First-principles data

At the PBEsol+D3(BJ) level, PbCd$_{4}$Se$_{5}$ [Imm2] ([100], [010] shear strain component = +3.6%) shows a calculated band gap of 1.42 eV.